Compound, System, Theory, Remark, Internuclear distance of the copper-hydrogen bond [Å], Shortest Cu–Cu bond [Å], Longest Cu–Cu bond length [Å], Copper–silicon bond distance to the adsorbate [Å]
clean Cu(100), "surface Cu atom (bonded to H and 8 Cu, and to Si of the adsorbate; 0.1 Å above the adsorbate-free surface's top heavy atom; one of 4 alike) beside reacted Si2H6 (split into 2 × SiH3 (on Cu)), coverage 0.99 per nm²", r2SCAN+rVV10, other products may be lower, 1.68, 2.46, 2.72, 2.39